Simulation summary

Q: What does r2SCAN give for an O atom (bonded to 2 In, 1 Ga and 1 Zn; 3.42 Å from the defect) at an O vacancy (charge 0; the missing O was bonded to 2 In, 1 Ga and 1 Zn; nearest metals Zn at 1.4 Å, In at 2.3 Å, In at 2.4 Å, Ga at 2.4 Å and Zn at 3.5 Å) in amorphous In-Ga-Zn oxide (In:Ga:Zn = 2:1:1) (remark: such values missed their lab check; a learned potential made the glass; it may ionize in a larger cell)?
A: The C_Q(¹⁷O) is -2.41 MHz and the asymmetry parameter η of the electric field gradient tensor is 0.32.

Task: estimate the HSE06 on r2SCAN geometries result for an O atom (bonded to 2 In, 1 Ga and 1 Zn at 1.84 to 2.29 Å) in amorphous InGaZnO4 (defect-free, quenched sample 3) (remark: such values missed their lab check; a learned potential made the glass).
Answer: C_Q(¹⁷O) -1.63 MHz

Q: What does r2SCAN with semicore states give for an O atom (bonded to 3 Ga at 1.89 to 1.94 Å) (the higher in coupling of 2 such) in amorphous Ga2O3 (defect-free, quenched sample 3) (remark: such values missed their lab check; a learned potential made the glass)?
A: The C_Q(¹⁷O) is 7.36 MHz.

Task: estimate the LAK on r2SCAN geometries result for an O atom (bonded to 2 In, 1 Ga and 1 Zn; 2.82 Å from the defect) at an O vacancy holding two H (charge +2; as one H on metal and a hydroxyl; the missing O was bonded to 3 In and 1 Ga; nearest metals Ga at 1.8 Å, In at 2.3 Å, In at 2.3 Å, In at 2.3 Å and In at 3.5 Å) in amorphous InGaZnO_x (In/Ga/Zn molar ratio 5/1/3) (remark: such values missed their lab check; a learned potential made the glass).
Answer: C_Q(¹⁷O) 2.13 MHz

Q: What does r2SCAN give for an O atom (bonded to 1 In and 3 Zn; 3.47 Å from the defect) at interstitial H (charge -1; as a hydroxyl; nearest metals Zn at 2.3 Å, Zn at 2.4 Å, Zn at 2.5 Å, In at 2.8 Å and Zn at 3.0 Å) in amorphous In-Zn-O with In:Zn = 1:2 (remark: such values missed their lab check; a learned potential made the glass; metals trap two of the electrons, and in HSE06 such forms are almost never as stable as charge +1)?
A: The C_Q(¹⁷O) is 2.16 MHz and the asymmetry parameter η of the electric field gradient tensor is 0.45.

Q: What does LAK on r2SCAN geometries give for an O atom (bonded to 3 In; 2.86 Å from the defect) at an O vacancy (charge +2; the missing O was bonded to 3 In; nearest metals In at 2.3 Å, In at 2.4 Å, In at 2.7 Å, Ga at 3.0 Å and Zn at 3.1 Å) in amorphous InGaZnO_x (In/Ga/Zn molar ratio 4/2/3) (remark: such values missed their lab check; a learned potential made the glass; includes a lasting rearrangement of the glass)?
A: The C_Q(¹⁷O) is 4.97 MHz.

Q: What does r2SCAN give for an O atom (bonded to 3 Ga; 3.38 Å from the defect) at an O vacancy (charge 0; the missing O was bonded to 1 In and 2 Ga; nearest metals Ga at 1.6 Å, Ga at 1.7 Å, In at 2.0 Å, Ga at 3.0 Å and Ga at 3.3 Å) in amorphous In-Ga-Zn oxide (In:Ga:Zn = 1:4:1) (remark: such values missed their lab check; a learned potential made the glass)?
A: The C_Q(¹⁷O) is 6.33 MHz and the asymmetry parameter η of the electric field gradient tensor is 0.17.

Task: estimate the HSE06 on r2SCAN geometries result for an O atom (of a hydroxyl; neighbours Ga at 1.88 Å (which has 4 O), Zn at 2.07 Å (5 O), Zn at 2.27 Å (5 O); H at 1.001 Å; 1.0 Å from the defect) at interstitial H (charge +1; as a hydroxyl; nearest metals Ga at 2.2 Å, Zn at 2.4 Å, Zn at 2.5 Å, Zn at 2.6 Å and Ga at 2.7 Å) in amorphous Ga-Zn-O with Ga:Zn = 1:1 (remark: such values missed their lab check; a learned potential made the glass; the sign means little, as η is near 1).
Answer: C_Q(¹⁷O) 5.06 MHz and asymmetry parameter η of the electric field gradient tensor 0.76